First-principles data

| Formula | Space group | Case | Theory | Remark | Result |
|---|---|---|---|---|---|
| Hf4CuZn | P4/mcc | neutral Cu vacancy, 24-atom cell, from the pure elements | BLYP | doubtful: it includes the strain energy of another functional's geometry | defect formation enthalpy ΔH$_{f}$ 1.0 eV |
| hexagonal Nb$_{2}$AuC | P6$_{3}$/mmc | Ge-on-C substitution, 1 of 8 replaced | r2SCAN-L | - | average DOS within approximately ±0.4 eV of the Fermi level 0.622 states/eV per atom |
| BaMgPF | P4/nmm | (101) surface, 7.8 Å film | vdW-DF-C09 | doubtful: it includes the strain energy of another functional's geometry | E$_{surf}$ 1.0 J/m² |
| orthorhombic PtAuGa$_{2}$ | Pmc2$_{1}$ | - | DFT-PBEsol | - | formation energy from the elements -0.5 eV per atom |
| γ-Nb4N3 | I4/mmm | Li substituting for Nb (5-fold site), 1 in 20 | DFT-HSE06 | - | average DOS within approximately ±0.4 eV of the Fermi level 0.329 states/eV per atom |
| orthorhombic PdAu$_{4}$In$_{2}$ | Cmmm | Ag-on-In substitution, 1 of 8 replaced | PET-MAD-S 1.6 (machine-learned potential) | - | substitution energy E$_{sub}$ 0.7 eV |
| orthorhombic Ba$_{2}$Ag$_{3}$In$_{4}$Ga | C222 | - | vdW-DF3-opt1 | - | average DOS within approximately ±0.4 eV of the Fermi level 0.567 states/eV per atom |
| orthorhombic Mg$_{2}$SiO$_{4}$ | Cmc2$_{1}$ | Cu-on-Si substitution, 1 of 6 replaced | mBEEF | - | total spin magnetic moment of the cell 1 Bohr magnetons; highest spin magnetic moment among all atomic sites 0.474 Bohr magnetons |
| monoclinic La$_{3}$NOS$_{2}$ | C2/m | Se-on-S substitution (6-fold site), 1 of 8 replaced | DFT-r2SCAN | - | substitution energy E$_{sub}$ 0.2 eV |
| monoclinic FeCuTi$_{4}$Si$_{4}$ | Cm | - | DFT-r2SCAN | - | mean separation ⟨d⟩ between iron and its 4 closest neighbors 2.251 Å; mean separation ⟨d⟩ between copper and its 4 closest neighbors 2.301 Å |
| Y2LuAlO6 | R-3 | neutral Y vacancy, 30-atom cell | DFT-r2SCAN | - | average outward movement of the atoms coordinating the defect site 0.262 Å; displacement d$_{max}$ of the most displaced host atom 0.440 Å |
| rhombohedral In$_{2}$S$_{3}$ | R$\bar{3}$c | Ti-on-In substitution, 1 of 16 replaced | DFT-HSE06 | doubtful: it includes the strain energy of another functional's geometry | substitution energy E$_{sub}$ -2.0 eV |
| HfVS2Se2 | - | neutral Se vacancy in a sheet, 36-atom cell, from the pure elements | DFT-r2SCAN | - | defect formation enthalpy ΔH$_{f}$ 0.2 eV |
| rock salt TaC | Fm$\bar{3}$m | - | LAK | - | average DOS within approximately ±0.4 eV of the Fermi level 0.301 states/eV per atom |
| rhombohedral NiCuF$_{6}$ | R$\bar{3}$ | - | DFT-PBEsol | - | lowest optical-branch frequency at the BZ center (negative for an imaginary mode) 133.9 cm^-1 |
| hexagonal YPdCd | P$\bar{6}$2m | - | optPBE-vdW | - | average DOS within approximately ±0.4 eV of the Fermi level 0.700 states/eV per atom |
| monoclinic TaPt$_{5}$ | C2/m | - | DFT-r2SCAN | - | formation energy from the elements -0.6 eV per atom |
| VNi3 | Pmmn | (100) surface, 8.1 Å film | DFT-PBEsol | - | average DOS within approximately ±0.2 eV of the Fermi level 0.901 states/eV per atom |
| tetragonal RhCoP(100) surface | P4/nmm | thickness t = 19.2 Å | DFT-HSE06 | - | average DOS within approximately ±0.2 eV of the Fermi level 0.495 states/eV per atom |
| triclinic Ga$_{8}$Se$_{3}$S$_{5}$ | P1 | neutral missing Se atom (site 1 of 3), relative to the pure elements, supercell of 32 atoms | r2SCAN+D3(BJ)-ATM | doubtful: it includes the strain energy of another functional's geometry | defect formation enthalpy ΔH$_{f}$ 2.9 eV |
| tetragonal Ir$_{8}$Pt(100) surface | I4/mmm | thickness t = 16.3 Å | HSE12s | - | average DOS within approximately ±0.2 eV of the Fermi level 0.810 states/eV per atom |
| CaOBr | - | Se substituting for Br in a sheet, 1 in 8 | HISS | doubtful | valence band maximum below the vacuum level 7.8 eV |
| trigonal HfTa$_{3}$C$_{2}$As$_{2}$(11$\bar{2}$0) surface | P3m1 | thickness t = 6.6 Å | rev-vdW-DF2 | - | average DOS within approximately ±0.2 eV of the Fermi level 0.548 states/eV per atom |
| SrMg2H6 | P-31m | - | DFT-HSE06 | - | V/N 13 Å3/atom |